First-principles data

## a free-standing (111) film of 10 cation layers cut from polar orthorhombic (Pca21) Hf0.5Zr0.5O2, polar axis c, Hf and Zr in alternate planes, with 1 × (OH⁻ added on the positive face and H⁺ added on the negative face) per 45 Å² cell
r2SCAN+rVV10 results
remark: not checked against measurements
mean bond length of OH bound to 2 cations (at the polarization's negative face): 2.20 Å
mean Bader charge of OH bound to 2 cations (at the polarization's negative face): -0.71 e